Simulation summary

Crystal	Theory	Remark	Result
lone Rh adatom on stepped Pd(111) at the B step (triangular microfacet)	transition-state theory on RPBE with PBEsol's prefactor	the same calculation in r2SCAN+rVV10 missed its lab check on barriers; the adatom is metastable, as it's lower once it enters or rearranges the surface; the slab's magnetism may be an artefact; the prefactor is assumed, and may be tenfold off; only a scale, as the barrier is under 3 kT	frequency per pathway of exchange descent at the step edge at 100 °C 1.9e+11 s⁻¹; frequency per pathway of exchange descent at the step edge at 250 °C 3.8e+11 s⁻¹; frequency per pathway of exchange descent at the step edge at 400 °C 5.6e+11 s⁻¹
one Cr adatom at the A step of Ni(111), the step with a square microfacet	transition-state theory on RPBE	the same calculation in r2SCAN+rVV10 missed its lab check on barriers; the prefactor is assumed, and may be tenfold off	frequency per pathway of exchange descent at the step edge at 25 °C 1300 s⁻¹; frequency per pathway of exchange descent at the step edge at 100 °C 87000 s⁻¹; frequency per pathway of exchange descent at the step edge at 250 °C 1e+07 s⁻¹; frequency per pathway of exchange descent at the step edge at 400 °C 1.5e+08 s⁻¹
isolated Sn adatom at a close-packed step edge of Au(100)	transition-state theory on PBEsol with r2SCAN+rVV10's prefactor	the same calculation in r2SCAN+rVV10 missed its lab check on barriers; the prefactor is assumed, and may be tenfold off	frequency per pathway of exchange descent at the step edge at 25 °C 14 s⁻¹; frequency per pathway of exchange descent at the step edge at 100 °C 2500 s⁻¹; frequency per pathway of exchange descent at the step edge at 250 °C 920000 s⁻¹; frequency per pathway of exchange descent at the step edge at 400 °C 2.4e+07 s⁻¹
one Fe adatom at the A step of Hf(0001), the step with a square microfacet	transition-state theory on RPBE with PBEsol's prefactor	the same calculation in r2SCAN+rVV10 missed its lab check on barriers; the program warned about an electronic state; functionals disagree on its spin; the slab's magnetism may be an artefact; the prefactor is assumed, and may be tenfold off	frequency per pathway of exchange descent at the step edge at 25 °C 210000 s⁻¹; frequency per pathway of exchange descent at the step edge at 100 °C 6.9e+06 s⁻¹; frequency per pathway of exchange descent at the step edge at 250 °C 3.7e+08 s⁻¹; frequency per pathway of exchange descent at the step edge at 400 °C 3.4e+09 s⁻¹
lone Bi adatom on stepped Ag(111) at the B step (triangular microfacet)	transition-state theory on PBEsol with r2SCAN+rVV10's prefactor	the same calculation in r2SCAN+rVV10 missed its lab check on barriers; the prefactor is assumed, and may be tenfold off; only a scale, as the barrier is under 3 kT	frequency per pathway of exchange descent at the step edge at 25 °C 5.3e+11 s⁻¹; frequency per pathway of exchange descent at the step edge at 100 °C 6.3e+11 s⁻¹; frequency per pathway of exchange descent at the step edge at 250 °C 7.6e+11 s⁻¹; frequency per pathway of exchange descent at the step edge at 400 °C 8.4e+11 s⁻¹
a single Al adatom at a B step (with a triangular microfacet), with Ag in every second site of its edge, of Al(111)	transition-state theory on PBEsol with r2SCAN+rVV10's prefactor	the same calculation in r2SCAN+rVV10 missed its lab check on barriers; the adatom is metastable, as it's lower once it enters or rearranges the surface; the added element's arrangement is assumed; the prefactor is assumed, and may be tenfold off	frequency per pathway of exchange descent at the step edge at 25 °C 6.7e+07 s⁻¹; frequency per pathway of exchange descent at the step edge at 100 °C 5.4e+08 s⁻¹; frequency per pathway of exchange descent at the step edge at 250 °C 5.8e+09 s⁻¹; frequency per pathway of exchange descent at the step edge at 400 °C 2.2e+10 s⁻¹
lone Au adatom on stepped Zr(0001) at the B step (triangular microfacet)	transition-state theory on r2SCAN+rVV10 with PBEsol's prefactor	this method missed its lab check on barriers; the slab's magnetism may be an artefact; the prefactor is assumed, and may be tenfold off	frequency per pathway of exchange descent at the step edge at 25 °C 57000 s⁻¹; frequency per pathway of exchange descent at the step edge at 100 °C 1.7e+06 s⁻¹; frequency per pathway of exchange descent at the step edge at 250 °C 8.4e+07 s⁻¹; frequency per pathway of exchange descent at the step edge at 400 °C 7.2e+08 s⁻¹
single Rh adatom at an A-type step on Rh(111) with 50% Zn in the edge row, at every other site	transition-state theory on RPBE with PBEsol's prefactor	the same calculation in r2SCAN+rVV10 missed its lab check on barriers; the added element's arrangement is assumed; the prefactor is assumed, and may be tenfold off	frequency per pathway of exchange descent at the step edge at 25 °C 1e+09 s⁻¹; frequency per pathway of exchange descent at the step edge at 100 °C 5.6e+09 s⁻¹; frequency per pathway of exchange descent at the step edge at 250 °C 4e+10 s⁻¹; frequency per pathway of exchange descent at the step edge at 400 °C 1.2e+11 s⁻¹
one Pd adatom at the A step of Cu(111), the step with a square microfacet	transition-state theory on RPBE with r2SCAN+rVV10's prefactor	the same calculation in r2SCAN+rVV10 missed its lab check on barriers; the prefactor is assumed, and may be tenfold off	frequency per pathway of exchange descent at the step edge at 25 °C 4.5e+07 s⁻¹; frequency per pathway of exchange descent at the step edge at 100 °C 3.8e+08 s⁻¹; frequency per pathway of exchange descent at the step edge at 250 °C 4.3e+09 s⁻¹; frequency per pathway of exchange descent at the step edge at 400 °C 1.7e+10 s⁻¹
single Pd adatom at a close-packed step of fcc Co(100)	transition-state theory on r2SCAN+rVV10 with RPBE's prefactor	this method missed its lab check on barriers; the prefactor is assumed, and may be tenfold off	frequency per pathway of exchange descent at the step edge at 25 °C 0.19 s⁻¹; frequency per pathway of exchange descent at the step edge at 100 °C 80 s⁻¹; frequency per pathway of exchange descent at the step edge at 250 °C 80000 s⁻¹; frequency per pathway of exchange descent at the step edge at 400 °C 3.7e+06 s⁻¹
a single Au adatom at an A step (with a square microfacet) of Zn(0001)	transition-state theory on PBEsol with r2SCAN+rVV10's prefactor	the same calculation in r2SCAN+rVV10 missed its lab check on barriers; probably depends on the cell's size; the prefactor is assumed, and may be tenfold off; only a scale, as the barrier is under 3 kT	frequency per pathway of exchange descent at the step edge at 25 °C 6.6e+11 s⁻¹; frequency per pathway of exchange descent at the step edge at 100 °C 7.6e+11 s⁻¹; frequency per pathway of exchange descent at the step edge at 250 °C 8.8e+11 s⁻¹; frequency per pathway of exchange descent at the step edge at 400 °C 9.6e+11 s⁻¹
a single Ir adatom at a B step (with a triangular microfacet), with Co in every second site of its edge, of Ir(111)	transition-state theory on r2SCAN+rVV10 with PBEsol's prefactor	this method missed its lab check on barriers; the adatom is metastable, as it's lower once it enters or rearranges the surface; the added element's arrangement is assumed; the prefactor is assumed, and may be tenfold off	frequency per pathway of exchange descent at the step edge at 25 °C 11000 s⁻¹; frequency per pathway of exchange descent at the step edge at 100 °C 540000 s⁻¹; frequency per pathway of exchange descent at the step edge at 250 °C 4.5e+07 s⁻¹; frequency per pathway of exchange descent at the step edge at 400 °C 5.2e+08 s⁻¹
lone Ir adatom on stepped Pt(111) at the B step (triangular microfacet)	transition-state theory on PBEsol	the same calculation in r2SCAN+rVV10 missed its lab check on barriers; functionals disagree on its spin; the prefactor is assumed, and may be tenfold off	frequency per pathway of exchange descent at the step edge at 25 °C 42000 s⁻¹; frequency per pathway of exchange descent at the step edge at 100 °C 1.5e+06 s⁻¹; frequency per pathway of exchange descent at the step edge at 250 °C 9.2e+07 s⁻¹; frequency per pathway of exchange descent at the step edge at 400 °C 8.9e+08 s⁻¹